With LDA, we obtain for O_N (site 2 of 3) in ZnSrC2N4 [P21/m] (1/16 substitution) (remark: doubtful: it includes the strain energy of another functional's geometry) a substitution energy E_sub of -0.76 eV.

With r2SCAN+rVV10, we obtain for N substituting for C in Sc2RuAgC [P4/mmm] (1 in 6) a substitution energy E_sub of -2.00 eV.

With r²SCAN, we obtain for Zn_Mn in IrMn2N [P-6m2] (1/18 substitution) (remark: doubtful: the cells may be in different spin or electronic states, so their differences needn't come from the stated change) a substitution energy E_sub of -6.43 eV.

Calculations on W_Sc in AlB2-type scandium diboride (1/8 substitution) with GGA-PBEsol yield a substitution energy E_sub of 0.03 eV.